{"formula": "Ru(dmbd)(CO)3(ads) → Ru(CO)3(ads) + dmbd(ads) on Ru(0001) bearing 3.8 CO per square nanometre", "case": "1.59 nm² cell, dmbd: 2,3-dimethylbutadiene", "xc": "harmonic transition-state theory on r²SCAN+rVV10//rev-vdW-DF2", "remark": "the same calculation in rev-vdW-DF2 missed its lab check on clean surfaces' barriers; a ligand is bound by another atom than usual; an adsorbed state may be short-lived; the barrier may be far too high, as the top wasn't joined to the reactant; no saddle, as the path falls straight to the products; may be too fast, as any rise to the separated fragments isn't counted", "log10 of the forward rate constant in s⁻¹ (200 °C)": 5.6, "log10 of the forward rate constant in s⁻¹ (300 °C)": 7.0, "log10 of the forward rate constant in s⁻¹ (400 °C)": 8.0}
{"formula": "amorphous In-Ga oxide (In:Ga = 1:2)", "case": "O atom (bonded to 1 In and 2 Ga; 2.95 Å from the defect) at interstitial H (charge -1; as H on metal; nearest metals Ga at 1.5 Å, Ga at 1.9 Å, Ga at 2.8 Å, In at 3.0 Å and Ga at 3.1 Å)", "xc": "r²SCAN", "remark": "such values missed their lab check; a learned potential made the glass; usually not the lowest form at this charge", "quadrupole coupling C_Q of ¹⁷O [MHz]": 5.38, "field-gradient asymmetry η": 0.15}
{"formula": "indium gallium oxide (amorphous, 3 In per 1 Ga)", "case": "O atom (bonded to 1 In and 2 Ga; 3.41 Å from the defect) at two interstitial H from a split H2 (charge 0; as one H on metal and a hydroxyl; the metals nearest to either H are In at 1.9 Å, In at 2.4 Å, Ga at 2.4 Å, In at 2.5 Å and In at 2.9 Å)", "xc": "HSE06 on r²SCAN geometries", "remark": "such values missed their lab check; a learned potential made the glass", "quadrupole coupling C_Q of ¹⁷O [MHz]": 5.06}
{"formula": "InGaZnO4", "sg": "P2/m", "case": "interstitial F next to interstitial F, with its cations ordered, net spin 1 μB at charge -1 and 0 μB at charge -2, in a metastable form at charge -2", "xc": "DD-r²SCAN + one-dimensional multiphonon theory with HSE06 coupling", "remark": "one charge is never the lowest (negative U); other routes probably dominate; such values missed their lab check badly, and real capture can be far faster", "direct multiphonon capture cross-section at 300 K (electron capture at charge -1) [cm²]": 5e-18}
{"formula": "zinc-blende GaAs", "sg": "F-43m", "case": "S on As's site next to Si on As's site, charge 0, atom: Si with 4 Ga at 2.37 to 2.39 Å, part of the defect", "xc": "PBEsol ΔSCF on r²SCAN geometries", "remark": "such values missed their lab check; one k-point can split like atoms by about 0.3 eV; the frozen core may make Si's shifts 10 to 20% too large; less sure, as charge may have moved towards the hole", "core-level Si 2p binding-energy shift (relative to Si on Ga's site at charge +1) [eV]": -2.41}
{"formula": "amorphous HfO2 on amorphous InGa3Zn2O8", "case": "Ga vacancy with added 2 H (charge +2; spin moment 1 μB; 2.3 Å into the amorphous InGa3Zn2O8 from the interface; nearest its centre are In at 1.5 Å, O at 1.7 Å and O at 1.9 Å) in a stack", "xc": "PBEsol on HSE06 geometries", "remark": "atoms' shifts narrowly missed their lab check; one small model of the interface; includes a wider rearrangement of the stack; an unsure alignment; atoms move off their sites; the passivant doesn't stay bonded at the defect", "initial-state Ga 2p binding-energy shift caused by the defect (one atom 5.7 Å from the defect's centre) [eV]": -0.13, "initial-state O 1s binding-energy shift caused by the defect (one atom 5.9 Å from the defect's centre) [eV]": 0.25}
{"formula": "BiSbTe3", "sg": "P2/m", "case": "As_Bi center, ordered alloy, at the chemical-potential limit that minimizes the defect formation energy, μ_As = -0.01 eV and μ_Bi = -0.67 eV referenced to the elements", "xc": "r²SCAN+rVV10 with HSE06 band edges", "remark": "an unsure finite-size correction; not checked against measurements", "formation energy with Fermi level at valence band top (charge 0) [eV]": 0.14, "formation energy with Fermi level in mid gap [eV]": 0.14}
{"formula": "V_O in amorphous In-Ga-Sn-O (In:Ga:Sn = 1:1:1 at. ratio)", "case": "electron chemical potential at the CBM, ½O2 as the reservoir", "xc": "r²SCAN", "remark": "a learned potential made the glass; not checked against measurements", "standard deviation over sites of the formation energy (charge +2) [eV]": 0.73}
{"formula": "gallium zinc oxide (amorphous, 1 Ga per 1 Zn)", "case": "Zn atom (bonded to 4 O; 3.49 Å from the defect) at an O vacancy holding one H (charge -1; as H on metal; the missing O was bonded to 2 Ga and 2 Zn; nearest metals Ga at 1.1 Å, Ga at 1.7 Å, Zn at 2.3 Å, Zn at 2.4 Å and Zn at 3.5 Å)", "xc": "r²SCAN", "remark": "not checked against measurements; a learned potential made the glass; metals trap two of the electrons; without the cell's charged background, about 0.2 eV higher per unit of positive charge; with the core hole its sign may differ", "initial-state Zn 1s binding-energy shift (relative to its element's mean in the defect-free film) [eV]": -0.36, "initial-state Zn 1s binding-energy shift (relative to the same atom without the defect) [eV]": -0.03}
{"formula": "bare (111)-oriented platinum surface", "case": "ordered monolayer of the amine C8H19N (R-NH2 → RNH2*, R = octyl), packing density 5 molecules/nm², 1 per supercell", "xc": "rev-vdW-DF2", "remark": "not checked against measurements", "reaction energy per molecule (from the uncoated surface and the gas, negative if favourable) [eV]": -1.52, "reaction energy per area (from the uncoated surface and the gas, negative if favourable) [eV/nm²]": -7.6, "work function of the uncoated surface [eV]": 5.99}
{"formula": "extra Ir atom in organosilicate glass (SiCOH) with one methyl group to each Si", "case": "q = +2, EF = Eg/2 above the VBM, average of the lowest-energy sites of all cells", "xc": "PBEsol on r²SCAN geometries", "remark": "not checked against measurements; the glass is a bond-switching model", "solution energy (against bulk Ir) [eV]": 8.30, "solution energy (against a free Ir atom) [eV]": -0.07}
{"formula": "In-Ga-Zn oxide (amorphous, 4:1:1 metal atomic ratio)", "case": "O atom (bonded to 5 In; 3.00 Å from the defect) at an O vacancy (charge 0; the missing O was bonded to 3 In and 2 Zn; nearest metals In at 1.5 Å, In at 2.3 Å, In at 2.4 Å, Zn at 2.4 Å and Zn at 2.5 Å)", "xc": "HSE06 on r²SCAN geometries", "remark": "such values missed their lab check; a learned potential made the glass", "quadrupole coupling C_Q of ¹⁷O [MHz]": 0.94}
{"formula": "bare bixbyite In2O3(111)", "case": "surface In atom (bonded to 5 O, and to O of the adsorbate; 0.9 Å below the adsorbate-free surface's top heavy atom) beside intact adsorbed iPrOH, coverage 0.56 per nm²", "xc": "PBEsol ΔSCF on r²SCAN+rVV10 geometries", "core-level In 3d5/2 binding-energy shift (relative to the substrate's own line) [eV]": -0.04}
{"formula": "aqueous-phase reaction of F⁻/NH4⁺ with the low-k OSG model cluster Si(OSiH3)(OH)2–CH3 that breaks the Si–C bond", "case": "associative reaction path, 1 M etchant as a preformed complex, 3 added explicit waters", "xc": "B3LYP-D4/C-PCM", "remark": "this method missed its lab check", "Gibbs energy rise at 25 °C (between the two points that set ωB97M-V's barrier) [kJ/mol]": 192.8}
{"formula": "near-interface V_O–N defect in the a-SiO2/β-Ga2O3(-201) stack", "case": "1.0 Å deep, β-Ga2O3 side of interface 1", "xc": "r²SCAN", "remark": "one site in one model; shallow levels aren't counted; the passivant doesn't stay bonded at the defect; includes a wider rearrangement of the stack; probably a metastable form; a more oxidized form may be more stable; its depth differs with its charge", "stable charge with the Fermi level at the CBM of β-Ga2O3 [e]": -1}
{"formula": "CoSi2 thermal ALD with alternating Co2(CO)8 and Si2H6 pulses, Co2(CO)8 first, on Si-terminated CoSi2(111)", "case": "doses: 10 Pa for 2 s then 100 Pa for 10 s, with 5 s purges", "xc": "a mean-field microkinetic model on RPBE//rev-vdW-DF2 (worse than guessing on published processes)", "remark": "this model missed its lab check; growth from the precursor alone may be false; the model has no sink for the precursor's carbon, so any that stays limits growth; no growth of CoSi2; that may be false, as this functional puts deposition too far uphill", "net Si growth per cycle (200 °C) [atoms/nm²]": 0.0072}